DFT results

[PET-MAD-S 1.6 (machine-learned potential)] Cs2MgI2Cl2 (I4/mmm), -1.5% uniaxial strain along [100]: energy relative to the unstrained cell = 0.593 meV/atom, uniaxial stress, positive in tension = -0.350 GPa
[GGA-PBEsol] TaV2Pd9 (P-3m1) (remark: doubtful): energy of mixing from VPd3 and TaPd3 in the Pm-3m structure = -50.43 meV/atom
[GGA-PBEsol] CoPt2Cu3 (Cmcm, #63): density = 14.00 g/cm³, mean distance to the nearest neighbour = 2.578 Å, lattice constant a = 7.875 Å, lattice constant b = 4.550 Å, lattice constant c = 8.470 Å, mean distance from Co to its 12 nearest neighbours = 2.608 Å
[PET-MAD-S 1.6 (machine-learned potential)] V4Ta (R-3m): energy of formation = 0.02 eV per atom
[r2SCAN meta-GGA] CsInTe2 (I-4m2, #119): energy of formation = -0.88 eV per atom
[r2SCAN meta-GGA] Al5P4As (I-4m2, #119), -3.6% uniaxial strain parallel to [100]: lattice constant c = 28.01 Å, density = 2.699 g/cm³, mean distance to the nearest neighbour = 2.358 Å, shortest distance from As to its first shell of neighbours = 2.409 Å, longest distance from As to its first shell of neighbours = 2.427 Å, mean transverse strain = 0.867 %
[r2SCAN meta-GGA] Ba2HgS2Br2 (C2/m, #12): highest zone-centre vibration of the computed cell = 367.5 cm⁻¹
[GGA-PBEsol] InAl2B2As5 (R3m, #160), shear strain of +3.38% between the [11-20] and [0001] directions: energy relative to the unstrained cell = 2.548 meV/atom, shear stress = 1.202 GPa
[vdW-DF-cx] half-Heusler MgPtSb: volume = 20.8 Å³ per atom
[r2SCAN meta-GGA] Ag4Br3I (I-42m, #121): mean electronic relative permittivity = 4.159, long-wavelength refractive index (mean over directions) = 2.039
[r2SCAN+SOC] Cd4HgZnSe6 (P3m1, #156): mean electron mass = 0.07 electron masses
[HSE06+BSE] HfZrO4 (P-421m, #113), at the lattice parameters of HfTiO4: binding energy of the lowest direct exciton = 0.508 eV, refractive index at 589 nm with excitons = 2.127
[r2SCAN meta-GGA] Cd3Zn2SeTe4 (I-4m2, #119): lattice constant a = 4.441 Å, lattice constant c = 31.57 Å, density = 5.639 g/cm³, mean distance to the nearest neighbour = 2.703 Å
[MACE-MPA-0 (machine-learned potential)] KInSi2O6 (C2/c, #15): energy of formation = -2.53 eV per atom
[HSE06 hybrid DFT] TiS (I41md, #109): lowest optical phonon at the zone centre (negative if imaginary) = 218.1 cm⁻¹
[GGA-PBEsol] L21 HfPd2Sn (remark: without LO-TO splitting): top optical phonon = 147 cm⁻¹
[GGA-PBEsol] Ba2IrZnN (P4/mmm, #123): lattice constant a = 5.699 Å, lattice constant c = 3.754 Å, density = 7.440 g/cm³, mean distance to the nearest neighbour = 2.573 Å
[HSE06 hybrid DFT] Au2InGaSeTe3 (P1, #1), at 6 gigapascals: calculated band gap = 1.05 eV
[r2SCAN meta-GGA] WCu4Al (Cmmm, #65): electron-phonon coupling constant λ = 0.529, electrons' mean free path at 300 K = 5.220 nm
[CAM-B3LYP] ScTlGeBr6 (P312, #149): calculated smallest direct gap = 6.550 eV
[GGA-PBEsol] Cd3Pt4Ag (I4/mmm, #139): energy of formation = -0.25 eV per atom
[GGA-PBEsol] LaScV2O8 (I-4m2): mean electron mass = 1.15 electron masses
[GGA-PBEsol] InAl3Sb2P2 (P3m1), +1.5% uniaxial strain along [1-100], other dimensions held: lowest optical phonon at the zone centre (negative if imaginary) = 38.81 cm⁻¹
[PET-OMat-S+D3(BJ) (machine-learned potential)] In2GaSe3 (C2/m): shear modulus (Hill average) = 14.52 GPa, Young's modulus (Hill average) = 36.41 GPa, highest zone-centre vibration of the computed cell = 256.5 cm⁻¹, energy of mixing from GaSe and InSe in the C2/m structure = 5.074 meV/atom, Poisson's ratio (Hill average) = 0.253
[r2SCAN meta-GGA] Co2CuAl (I4/mmm, #139): energy of formation = -0.13 eV per atom
[PBEsol0] Cu2ZnCl4 (P-42m, #111): calculated band gap = 3.76 eV
[r2SCAN+SOC] AlSe (Fm-3m, #225), at the lattice parameters of InSe: density of states within about 0.2 eV of the Fermi level = 0.526 states/eV per atom, mean Fermi velocity = 7.548 10⁵ m/s
[ωB97X] ScAl3N4 (Amm2), at 10 GPa: calculated smallest direct gap = 9.512 eV
[PBEsol+D3(BJ)] In2Se5 (I4/m, #87) (remark: doubtful): hole mass (harmonic mean over directions) = 0.686 m_e
[r2SCAN meta-GGA] Sr2PbSnO6 (P21/c): lattice constant a = 5.800 Å, lattice constant b = 5.871 Å, lattice constant c = 10.06 Å, density = 7.080 g/cm³, mean distance to the nearest neighbour = 2.165 Å, β of the conventional cell = 125.1 °
[PET-MAD-S 1.6 (machine-learned potential)] TiVCSi (Pmm2, #25): energy of formation = -0.34 eV per atom
[LDA (VWN)] Ga3NP2 (I-4m2, #119): calculated smallest direct gap = 0.193 eV